Computed values

When Si7Ge in Cm is calculated with GFN1-xTB (tight binding), the alloy formation energy referenced to the P63/mmc phases of silicon and germanium is -50.14 meV/atom.